DFT results

| formula | symmetry | case | functional | remark | ⁹¹Zr Fermi contact term A_iso [MHz] |
|---|---|---|---|---|---|
| monoclinic zirconium oxide | - | oxygen vacancy next to an oxygen vacancy, charge +1, spin 1/2, on the O site with 4 Zr at a mean 2.21 Å and the O site with 3 Zr at a mean 2.09 Å, about C1 symmetry, nucleus: Zr with 5 O at 2.03 to 2.23 Å, 3.47 Å from the atom with the most spin | r2SCAN on HSE06 geometries | hardly checked against measurements for such a metal; much of the isotropic part may be the PAW potential's error; the isotropic part is numerically unsure by about 3 MHz; the orbital term is left out, and may be large; the isotropic part lacks core polarization; in a test radical the isotropic part was over 25% off the all-electron value | -20.9 |
| HfZrO4 | Pc | C on O's site next to a vacancy of O, polar orthorhombic phase, Hf and Zr in alternate (001) planes, charge +1, spin 1/2, on the O site with 2 Hf and 2 Zr at a mean 2.19 Å and the O site with 2 Hf and 2 Zr at a mean 2.19 Å, about C1 symmetry, nucleus: Zr with 6 O at 2.06 to 2.28 Å and 1 C at 2.32 Å, 2.32 Å from the atom with the most spin | DD-PBE0 on HSE06 geometries | this charge is never the stable one; the isotropic part is numerically unsure by about 3 MHz; the isotropic part lacks core polarization | -45.8 |